DFT results

compound  symmetry  case  theory  remark  result  experiment
CdPbSSe  #160  -1.5% biaxial strain parallel to (0001)  r2SCAN+rVV10  -  strain normal to the (0001) plane 1.085 %  -
NbAl  P-6m2  -  PET-OMat-S (machine-learned potential)  -  lowest optical phonon at the zone centre (negative if imaginary) 203.5 cm⁻¹  -
Sc2InAlO6  R3  -  GGA-PBE  -  lattice constant a 5.268 Å; lattice constant c 14.17 Å; density 4.794 g/cm³; mean distance to the nearest neighbour 1.996 Å; shortest distance from Al to its first shell of neighbours 1.918 Å; longest distance from Al to its first shell of neighbours 2.004 Å  -
NiAs-type CrSb  -  AFM stacking of FM (0001) layers  GGA-PBEsol  -  lattice constant a 4.121 Å; lattice constant c 5.222 Å; density 7.515 g/cm³; mean distance to the nearest neighbour 2.662 Å  CrSb (NiAs type, P63/mmc): a = 4.11, c = 5.47 Å (composition may deviate from nominal); CrSb (P63/mmc): density = 7.11 g/cm³
ThCr2Si2-type Ni2LaAs2  -  -  GGA-PBE  -  formation energy -0.81 eV per atom  -
CdCl2-type NiCl2  -  -2% biaxial strain parallel to (0001)  vdW-DF-C09  -  lowest optical phonon at the zone centre (negative if imaginary) 180.0 cm⁻¹  -
Ba2H3NO6  #189  -  HSE06 hybrid DFT  -  calculated band gap 4.55 eV  -
Al6Te3SeS2  -  sheet  r2SCAN meta-GGA  doubtful  electron affinity 3.70 eV  -